Simulation summary

r2SCAN meta-GGA gives Ga3AlPSb3 [Cm, monoclinic] (+2% (010) biaxial strain) a lowest zone-center optical phonon frequency (negative if imaginary) of 53.64 1/cm.
DFT (PBEsol) predicts that Ga3AlAs2Sb2 [R3m] (-2% uniaxial strain along [1-100]) has an atomic volume of 25.5 A^3/atom.